Computed values

PBEsol on rescaled r2SCAN geometries run on silica (SiO₂) (P3₁21, No. 152), decohesion between adjacent (101̄0) planes, α-quartz, corrugated cleavage surfaces interlocking by 1.15 Å, both O-terminated (remark: not checked against measurements; the slab may have begun to change phase, so it may depend on the thickness; may depend on the slab's thickness) finished: work of cleavage into two relaxed (1×1) surfaces = 2.90 J/m2
PBEsol on rescaled r2SCAN geometries run on beryllium selenide (BeSe) (F4̄3m, No. 216), decohesion between adjacent (111) planes, cleaved between atomic layers 2.24 Å apart, one surface Be-terminated and the other Se-terminated (remark: not checked against measurements; may depend on the slab's thickness) finished: work of cleavage into two relaxed (1×1) surfaces = 3.37 J/m2, sum of the unrelaxed surface energies of the two cleavage faces (γ_1 + γ_2) = 3.63 J/m2